Relaxed structures from a DFT study of an adatom of H on free-standing monolayer ZrNCl (β)

They can include metastable forms and reference structures, such as a clean host or a free molecule. Learned potentials proposed many of the starting structures, and made any amorphous part.

A slab (Cl54HN54Zr54, net moment 1 μB), relaxed in rev-vdW-DF2:
163
Lattice="16.242 9.3773 0 -16.242 9.3773 0 0 0 22" pbc="T T F"
Cl -3.609 2.082 7.514
Cl -0.002 2.079 7.515
Cl -9.043 5.219 7.52
Cl -5.42 5.21 7.514
Cl -1.805 5.185 7.527
Cl 1.807 5.204 7.517
Cl 5.429 5.215 7.516
Cl 9.049 5.224 7.533
Cl -10.831 8.337 7.518
Cl -7.221 8.336 7.518
Cl -3.61 8.323 7.515
Cl -0.001 8.32 7.514
Cl 3.611 8.333 7.517
Cl 7.221 8.336 7.517
Cl 10.833 8.332 7.519
Cl -12.623 11.465 7.51
Cl -9.011 11.47 7.516
Cl -5.41 11.464 7.517
Cl -1.805 11.453 7.513
Cl 1.803 11.46 7.515
Cl 5.403 11.469 7.516
Cl 9.011 11.468 7.51
Cl -3.604 14.596 7.524
Cl -0.003 14.594 7.521
Cl 3.587 14.601 7.532
Cl -1.806 17.71 7.533
Cl 1.802 17.709 7.522
Zr 1.83 1.055 9.307
Zr -7.233 4.182 9.322
Zr -3.616 4.161 9.33
Zr 0.003 4.156 9.332
Zr 3.623 4.178 9.322
Zr 7.23 4.175 9.33
Zr -12.643 7.302 9.339
Zr -9.035 7.3 9.328
Zr -5.417 7.286 9.325
Zr -1.805 7.283 9.327
Zr 1.805 7.284 9.324
Zr 5.423 7.296 9.326
Zr 9.035 7.302 9.336
Zr 12.64 7.296 9.341
Zr -10.808 10.426 9.318
Zr -7.209 10.424 9.325
Zr -3.613 10.405 9.322
Zr 0.003 10.4 9.32
Zr 3.604 10.42 9.324
Zr 7.201 10.425 9.321
Zr 10.799 10.435 9.304
Zr 14.433 10.418 9.327
Zr -5.402 13.548 9.336
Zr -1.803 13.521 9.316
Zr 1.795 13.543 9.332
Zr 5.403 13.551 9.331
Zr -0.005 16.668 9.338
N 0.013 0.008 9.761
N -5.43 3.135 9.767
N -1.808 3.1 9.791
N 1.819 3.129 9.771
N 5.423 3.13 9.773
N -3.608 6.239 9.777
N -0.003 6.233 9.777
N -7.231 6.263 9.775
N 3.617 6.258 9.774
N 7.238 6.259 9.781
N -12.616 9.388 9.771
N -9.011 9.381 9.775
N -5.417 9.367 9.774
N -1.806 9.368 9.772
N 1.81 9.365 9.772
N 5.404 9.376 9.774
N 9.007 9.386 9.77
N 12.614 9.39 9.764
N -7.207 12.514 9.78
N -3.607 12.49 9.773
N 0 12.484 9.77
N 3.598 12.51 9.778
N 7.21 12.509 9.775
N -5.384 15.643 9.802
N -1.804 15.615 9.78
N 1.781 15.639 9.798
N 5.391 15.637 9.786
N -3.602 4.155 11.501
N -0.008 4.154 11.502
N 3.618 4.166 11.495
N 7.235 4.177 11.5
N -9.029 7.3 11.5
N -5.42 7.29 11.496
N -1.806 7.275 11.497
N 1.811 7.285 11.495
N 5.417 7.299 11.497
N 9.042 7.294 11.509
N -14.396 10.43 11.486
N -10.817 10.433 11.492
N -7.213 10.418 11.497
N -3.603 10.408 11.494
N -0.004 10.406 11.492
N 3.602 10.414 11.495
N 7.212 10.428 11.494
N 10.785 10.447 11.477
N 14.431 10.355 11.541
N -1.804 13.504 11.488
N 1.802 13.55 11.501
N 9.009 13.548 11.494
N -5.407 13.56 11.506
N 5.398 13.557 11.502
N 3.579 16.679 11.52
N 12.697 7.332 11.559
N -0.05 16.708 11.556
Zr 0.047 0.041 11.876
Zr -5.431 3.145 11.939
Zr 1.818 3.139 11.941
Zr 5.429 3.137 11.943
Zr -3.615 6.245 11.945
Zr 0.003 6.244 11.945
Zr -7.227 6.255 11.945
Zr 3.617 6.252 11.944
Zr 7.225 6.258 11.949
Zr -12.6 9.392 11.934
Zr -9.016 9.383 11.946
Zr -5.412 9.371 11.945
Zr -1.804 9.36 11.943
Zr 1.803 9.367 11.943
Zr 5.409 9.381 11.945
Zr 9.002 9.384 11.942
Zr 12.568 9.419 11.888
Zr -7.209 12.504 11.948
Zr -3.615 12.482 11.944
Zr 0.006 12.477 11.94
Zr 3.604 12.498 11.947
Zr 7.204 12.511 11.944
Zr -1.801 15.567 11.917
Zr -1.807 3.112 11.956
Zr -10.837 6.26 11.952
Zr 10.845 6.261 11.964
Zr 1.788 15.623 11.957
Cl 0.003 2.052 13.757
Cl -9.034 5.215 13.758
Cl -5.418 5.204 13.757
Cl -1.805 5.19 13.756
Cl 1.807 5.2 13.756
Cl 5.421 5.212 13.757
Cl 9.04 5.22 13.761
Cl -10.84 8.346 13.762
Cl -7.22 8.336 13.755
Cl -3.609 8.325 13.755
Cl 0 8.324 13.755
Cl 3.609 8.332 13.754
Cl 7.224 8.342 13.758
Cl 10.872 8.357 13.769
Cl -1.803 11.448 13.752
Cl 12.63 11.43 13.755
Cl -12.629 11.458 13.753
Cl -9.017 11.466 13.756
Cl -5.408 11.459 13.758
Cl 1.8 11.455 13.755
Cl 5.407 11.464 13.757
Cl 9.018 11.466 13.752
Cl -3.589 14.579 13.762
Cl -0.009 14.562 13.765
Cl 3.591 14.594 13.761
Cl 1.722 17.706 13.836
Cl -1.695 17.547 14.401
H -0.368 17.511 14.49

A slab (Cl54HN54Zr54, charge -1), relaxed in rev-vdW-DF2:
163
Lattice="16.242 9.3773 0 -16.242 9.3773 0 0 0 22" pbc="T T F"
Cl 0 2.114 7.645
Cl -9.015 5.205 7.622
Cl -5.403 5.2 7.632
Cl -1.804 5.198 7.643
Cl 1.804 5.198 7.643
Cl 5.403 5.2 7.632
Cl 9.015 5.205 7.622
Cl -14.411 8.32 7.644
Cl -10.838 8.341 7.643
Cl -7.22 8.334 7.625
Cl -3.608 8.335 7.625
Cl 0 8.345 7.622
Cl 3.608 8.335 7.625
Cl 7.22 8.334 7.625
Cl 10.838 8.341 7.643
Cl 14.411 8.32 7.644
Cl -9.037 11.457 7.632
Cl -5.414 11.463 7.625
Cl -1.802 11.475 7.632
Cl 1.802 11.475 7.632
Cl 5.414 11.463 7.625
Cl 9.037 11.457 7.632
Cl -3.6 14.593 7.643
Cl 3.6 14.593 7.643
Cl -3.596 2.076 7.657
Cl 3.596 2.076 7.657
Cl 0 14.602 7.657
Zr -7.208 4.162 9.441
Zr 7.208 4.162 9.441
Zr -9.021 7.291 9.439
Zr -5.407 7.288 9.439
Zr -1.804 7.297 9.439
Zr 1.804 7.297 9.439
Zr 5.407 7.289 9.439
Zr 9.021 7.291 9.439
Zr -7.226 10.416 9.439
Zr -3.608 10.427 9.439
Zr 0 10.432 9.441
Zr 3.608 10.427 9.439
Zr 7.226 10.416 9.439
Zr -5.417 13.544 9.439
Zr 5.417 13.544 9.439
Zr -1.759 1.015 9.498
Zr 1.759 1.016 9.498
Zr -3.594 4.15 9.462
Zr 0 4.161 9.461
Zr 3.593 4.15 9.461
Zr -12.638 7.297 9.46
Zr 12.638 7.296 9.46
Zr -10.851 10.415 9.461
Zr 10.851 10.414 9.461
Zr -1.797 13.567 9.461
Zr 1.797 13.567 9.461
Zr 0 16.723 9.498
N 0 0 9.823
N -5.406 3.121 9.902
N -1.794 3.108 9.933
N 1.794 3.108 9.932
N 5.406 3.121 9.902
N -10.813 6.243 9.885
N -7.211 6.246 9.885
N -3.605 6.245 9.892
N 3.605 6.245 9.892
N 7.211 6.247 9.885
N 10.814 6.243 9.885
N 0 6.268 9.885
N -12.653 9.376 9.932
N -9.032 9.377 9.892
N -5.414 9.377 9.884
N -1.804 9.386 9.885
N 1.804 9.387 9.885
N 5.414 9.377 9.884
N 9.031 9.377 9.892
N 12.653 9.376 9.932
N -7.227 12.499 9.885
N -3.606 12.51 9.892
N 0 12.512 9.902
N 3.606 12.51 9.892
N 7.227 12.499 9.885
N -1.795 15.647 9.932
N 1.796 15.647 9.932
N -7.214 4.165 11.611
N -3.608 4.167 11.629
N 0 4.205 11.611
N 3.608 4.167 11.628
N 7.214 4.165 11.611
N -12.6 7.274 11.61
N -9.01 7.291 11.606
N -5.411 7.294 11.607
N -1.809 7.306 11.606
N 1.809 7.307 11.606
N 5.411 7.295 11.607
N 9.01 7.291 11.606
N 12.6 7.274 11.61
N -10.83 10.419 11.628
N -7.219 10.416 11.607
N -3.612 10.421 11.607
N 0 10.424 11.611
N 3.612 10.422 11.607
N 7.219 10.416 11.607
N 10.83 10.418 11.628
N -5.423 13.535 11.606
N -1.805 13.547 11.628
N 1.804 13.547 11.628
N 5.423 13.535 11.605
N -1.761 1.016 11.731
N 1.761 1.016 11.731
N 0 16.721 11.731
Zr -5.409 3.123 12.076
Zr -1.792 3.121 12.097
Zr 1.792 3.121 12.097
Zr 5.409 3.123 12.076
Zr -10.816 6.245 12.059
Zr -7.213 6.249 12.058
Zr 7.213 6.249 12.058
Zr 10.816 6.245 12.059
Zr -3.606 6.252 12.063
Zr 0 6.265 12.06
Zr 3.606 6.252 12.063
Zr -12.643 9.368 12.097
Zr -9.025 9.374 12.063
Zr -5.414 9.377 12.056
Zr -1.806 9.384 12.058
Zr 1.805 9.384 12.058
Zr 5.414 9.377 12.056
Zr 9.025 9.374 12.063
Zr 12.643 9.368 12.097
Zr -7.224 12.499 12.058
Zr -3.612 12.506 12.063
Zr 0 12.509 12.075
Zr 3.612 12.506 12.063
Zr 7.224 12.499 12.058
Zr -1.807 15.642 12.097
Zr 1.807 15.642 12.096
Zr 0 0 12.555
Cl -3.637 2.099 13.909
Cl 3.637 2.099 13.909
Cl -9.012 5.203 13.873
Cl -5.421 5.219 13.879
Cl 5.42 5.219 13.879
Cl 9.012 5.203 13.873
Cl -1.826 5.265 13.878
Cl 1.825 5.265 13.877
Cl -10.769 8.326 13.877
Cl -7.209 8.334 13.872
Cl -3.613 8.345 13.872
Cl 0 8.348 13.873
Cl 3.613 8.345 13.871
Cl 7.209 8.334 13.871
Cl 10.769 8.326 13.877
Cl -9.012 11.462 13.879
Cl -5.42 11.453 13.871
Cl -1.81 11.451 13.879
Cl 1.81 11.451 13.879
Cl 5.42 11.453 13.871
Cl 9.012 11.462 13.879
Cl -3.647 14.541 13.877
Cl 3.647 14.541 13.877
Cl 0 14.555 13.909
Cl 0 2.429 13.96
Cl -14.137 8.163 13.959
Cl 14.136 8.162 13.959
H -0.001 -0.001 14.378
